Computed values

According to WC, ordered Ta0.5Nb0.5CoSi0.25Ge0.75 (I-42m) (remark: doubtful: it includes the strain energy of another functional's geometry) has a mixing enthalpy with respect to P-4m2 TaNbCo2Si2 and P-4m2 TaNbCo2Ge2 of -1.348 meV/atom.